First-principles data

Interstitial Si in cristobalite-like GeSe2 (I-42d) was studied in HSE06 (remark: a lower state may be missing; the host's gap may be too narrow; this method missed its lab check), where its transition level above valence band (0/-1) equals 1.44 eV, its transition level below conduction band (0/-1) equals 1.04 eV, its transition level above valence band (-1/-2) equals 1.72 eV and its transition level below conduction band (-1/-2) equals 0.76 eV.
N on F's site in rhombohedral YOF (R-3m) was studied in HSE06 (remark: the host's gap may be too narrow), where its transition level above valence band (-1/-2) equals 3.21 eV and its transition level below conduction band (-1/-2) equals 3.42 eV.
Within r2SCAN with HSE06 band edges, a substitutional As impurity at the O site in hafnium zirconate (#4) (chemically ordered alloy, host site 2a with 2 Zr/1 Hf/1 O coordination, d_avg = 2.21 Å) (remark: an unsure finite-size correction; the host's gap may be too narrow; this method missed its lab check) is found to have a transition level above valence band (+7/+5) of 1.77 eV, a transition level below conduction band (+7/+5) of 3.94 eV, a transition level above valence band (+5/+3) of 2.14 eV and a transition level below conduction band (+5/+3) of 3.56 eV.
The N interstitial in alpha-aluminium oxide (charge-state-specific ground-state geometry) was studied in r2SCAN (remark: the same atoms are lower as another defect; a doubtful state; not checked against measurements), where its transition level above valence band (-1/-3) equals 5.04 eV, its pressure coefficient of the transition level's height above the valence band (-1/-3) equals 27 meV/GPa and its pressure coefficient of the transition level's depth below the conduction band (-1/-3) equals 23 meV/GPa.
A substitutional S atom in elemental silicon (M_tot = 0 μ_B at q = +2, M_tot = 1 μ_B at q = +1) was studied in HSE06, where its transition level above valence band (+2/+1) equals 0.53 eV and its transition level below conduction band (+2/+1) equals 0.61 eV. Measurements on Si (Fd-3m) find a defect level below the conduction band of 0.32 eV (for S, substitutional double donor, first ionization (0/+)) and a defect level below the conduction band of 0.61 eV (for S, double donor, singly ionized state, isolated substitutional).
Within DD-r2SCAN, a substitutional Bi impurity at the Hf site in hafnon (hafnium orthosilicate) (charge-state-specific ground-state geometry) (remark: not checked against measurements) is found to have a transition level above valence band (0/-1) of 2.86 eV, a pressure coefficient of the transition level's height above the valence band (0/-1) of 43 meV/GPa and a pressure coefficient of the transition level's depth below the conduction band (0/-1) of -19 meV/GPa.
Within DD-r2SCAN, a substitutional Zr impurity at the Hf site paired with an O vacancy defect in monoclinic hafnium dioxide (O site with 4 Hf ligands, mean bond length 2.20 Å, net spin moment 1 μB when the charge is +1 and 0 μB when it is 0, metastable geometry at charge +1) is found to have a transition level above valence band (+1/0) of 4.15 eV and a transition level below conduction band (+1/0) of 2.43 eV.
a 4% biaxially stretched free-standing 2H-WS2 monolayer containing one tungsten monovacancy was studied in rev-vdW-DF2 (remark: such values missed their lab check), where its transition level above valence band (0/-1) equals 0.64 eV, its transition level below conduction band (0/-1) equals 0.37 eV, its transition level relative to the vacuum level (0/-1) equals -5.10 eV, its transition level above valence band (-1/-2) equals 1.53 eV, its transition level below conduction band (-1/-2) equals -0.52 eV and its transition level relative to the vacuum level (-1/-2) equals -4.21 eV.
Sn on Zn's site in ZnInGaO4 (R3m) was studied in r2SCAN with HSE06 band edges + a hydrogenic model with r2SCAN's band mass (remark: the host's gap may be too narrow), where its transition level above valence band (+2/+1) equals 2.92 eV, its transition level below conduction band (+2/+1) equals 0.11 eV, its transition level above valence band (+1/0) equals 3.00 eV and its transition level below conduction band (+1/0) equals 0.03 eV.
A substitutional Mg impurity at the Zr site paired with the H interstitial in monoclinic zirconium oxide (charge-state-specific ground-state geometry) was studied in DD-r2SCAN (remark: the pair may not be bound; not checked against measurements), where its transition level above valence band (-1/-3) equals 5.01 eV, its pressure coefficient of the transition level's height above the valence band (-1/-3) equals 22 meV/GPa and its pressure coefficient of the transition level's depth below the conduction band (-1/-3) equals -20 meV/GPa.
Within r2SCAN+rVV10, a 2% biaxially stretched free-standing 2H-MoS2 monolayer containing one molybdenum monovacancy (remark: such values missed their lab check) is found to have a transition level above valence band (+1/0) of -0.32 eV, a transition level below conduction band (+1/0) of 1.61 eV, a transition level relative to the vacuum level (+1/0) of -6.33 eV, a transition level above valence band (0/-1) of 0.66 eV, a transition level below conduction band (0/-1) of 0.63 eV and a transition level relative to the vacuum level (0/-1) of -5.35 eV.
an added La atom in a-Si3N4 (mean over the most stable site of each cell) was studied in r2SCAN+rVV10 on r2SCAN geometries (remark: not checked against measurements; a learned potential made the glass; the guest binds to a flaw of the glass in some cells; a charge between them is left out, as it didn't stay on the guest), where its transition level above valence band (+3/+1) equals 0.94 eV.
O on N's site next to a vacancy of N in BN (F-43m) (in its lowest form at each charge) was studied in DD-r2SCAN (remark: the pair may not be bound; not checked against measurements), where its transition level above valence band (+2/0) equals 3.49 eV, its pressure coefficient of the transition level's height above the valence band (+2/0) equals -2 meV/GPa and its pressure coefficient of the transition level's depth below the conduction band (+2/0) equals 6 meV/GPa.
interstitial Ru in Si-rich a-SiN:H (13 at.% H) (mean over the most stable site of each cell) was studied in r2SCAN+rVV10 on r2SCAN geometries (remark: not checked against measurements; the glass is a bond-switching model; a charge between them is left out, as it didn't stay on the guest; inside a band), where its transition level above valence band (+4/+2) equals -0.59 eV.
Na on Ti's site in tetragonal PbTiO3 (P4mm) was studied in DD-RSH-CAM (remark: a charge may not be stable), where its transition level above valence band (-1/-2) equals 0.56 eV, its transition level below conduction band (-1/-2) equals 3.32 eV, its transition level above valence band (-2/-3) equals 0.70 eV and its transition level below conduction band (-2/-3) equals 3.18 eV.
Within HSE06, a substitutional Rh impurity at the In site in bixbyite indium sesquioxide (#206) (8a site, CN = 6 (O), d_avg = 2.18 Å) (remark: less sure for a partly filled d or f shell; a charge may not be stable; the carriers may be the host's own; the host's gap may be too narrow) is found to have a transition level above valence band (+4/+2) of 0.00 eV and a transition level below conduction band (+4/+2) of 2.60 eV.